Formula	Space group	System	Theory	Remark	Highest phonon wavenumber at q = 0 (without LO–TO splitting) [1/cm]
AgCuCdSiSe4	I-4, No. 82	+3.6% uniaxial strain along [110]	SevenNet-0 (machine-learned potential)	without LO-TO splitting	356